Computed values

| formula | space group | case | functional | remark | E_surf [J/m2] |
|---|---|---|---|---|---|
| Ge₂Bi₂Se₅ | Cm, #8 | (010) slab, 8.6 Å thick film | r2SCAN+rVV10 | doubtful: it includes the strain energy of another functional's geometry | 0.34 |
| Ni₄InSn₆ | I-42m, #121 | (001) slab, 14.1 Å thick film | DFT (LDA) | doubtful: it includes the strain energy of another functional's geometry | 0.70 |
| Cd2OSe | Pnma | (100) surface, 6.0 Å film | DFT (r2SCAN) | - | 0.34 |
| YRuZn₂ | I4/mmm, #139 | (100) slab, 8.0 Å thick film | OFR2 | doubtful: it includes the strain energy of another functional's geometry | 1.43 |
| CoMnS₃ | P2₁/m, #11 | (010) slab, 9.8 Å thick film | DFT (PBEsol) | doubtful | 0.77 |
| LaYRuCu | F-43m, #216 | (110) slab, 12.2 Å thick film | vdW-DF3-opt1 | doubtful: it includes the strain energy of another functional's geometry | 1.15 |
| Mg2LaPd2 | I4/mmm | (100) surface, 10.3 Å film | rVV10 | doubtful: it includes the strain energy of another functional's geometry | 1.11 |
| Mg3Ni2In2 | R-3m | (0001) surface, 13.9 Å film | rev-vdW-DF2 | doubtful: it includes the strain energy of another functional's geometry | 1.03 |
| NiBi₄ | P4/nbm, #125 | (100) slab, 9.7 Å thick film | DFT (PBEsol) | - | 0.48 |
| Sr2Ni3 | P-3m1 | (10-10) surface, 10.5 Å film | HSE03 | doubtful: it includes the strain energy of another functional's geometry | 1.03 |
| Pd2AuGa2 | P4/mbm | (100) surface, 10.7 Å film | r2SCAN+SOC | doubtful: it includes the strain energy of another functional's geometry | 1.31 |
| BeP₂ | P2₁/c, #14 | (001) slab, 3.4 Å thick film | rSCAN | doubtful: it includes the strain energy of another functional's geometry | 0.83 |